Calculated properties

SrPdGa in P-6m2 / DFT (PBEsol) / E$_{f}$: -0.63 eV atom⁻¹